| formula | symmetry | case | functional | result | experiment |
|---|---|---|---|---|---|
| LaRu2Sb2 | I4/mmm | - | WC | density of states within about 0.2 eV of the Fermi level 0.523 states/eV per atom | - |
| Sr2PtO4 | Cmmm | - | DD-r²SCANH | computed band gap 3.53 eV | - |
| Hf2ZrSSe5 | Cm | +1% biaxial strain parallel to (001) | MACE-MPA-0+D3(BJ) (machine-learned potential) | volume 24.0 Å³ per atom | - |
| ScCN2F | Cmcm | - | DFT (PBEsol) | lowest optical phonon at the zone centre (negative if imaginary) 126.8 cm⁻¹; mean electronic relative permittivity 5.132; long-wavelength refractive index (mean over directions) 2.265 | - |
| RbLaTl2Br6 | R3 | - | DFT (PBEsol) | formation energy -1.59 eV per atom | - |
| L12 PtPd3 | Pm-3m | - | DFT-LDA | lowest optical phonon at the zone centre (negative if imaginary) 145.9 cm⁻¹ | - |
| WCu5 | P-62m | - | DFT-LDA | formation energy 0.25 eV per atom | - |
| InTe | R3m | -1.5% biaxial strain parallel to (0001) | PBEsol on HSE06 bands + SOC | electron mobility at 300 K (mean over directions) 207.7 cm²/(V s); electron mobility at 300 K (in the strained plane, on average) 184.0 cm²/(V s); electron mobility at 300 K (normal to the strained plane) 255.1 cm²/(V s); hole mobility at 300 K (mean over directions) 259.8 cm²/(V s); hole mobility at 300 K (in the strained plane, on average) 111.8 cm²/(V s); hole mobility at 300 K (normal to the strained plane) 555.9 cm²/(V s) | unstrained InTe (I4/mcm): hole mobility = 150 cm²/(V s) |